First-principles data

compound	case	functional	remark	result
the reaction Ni(iPr-amd)2* → Ni(iPr-amd)* + iPr-amd* on Ni/Si-terminated NiSi(010) (axes b < a < c)	iPr-amd: N,N'-diisopropylacetamidinate	rev-vdW-DF2	this method missed its lab check; the surface itself rearranges	activation energy (E_a) relative to the adsorbed reactant state 0.29 eV
Re migration along the Ti-terminated Ir(111)/TiN(111) coincidence interface	16:13 lattice match, 13.9° rotation, strains of 0.8% and 0.8% in TiN	RPBE	the same calculation in r2SCAN missed its lab check; an idealized interface	relative energy of substitutional Re, referenced to the most stable Re state there 0.00 eV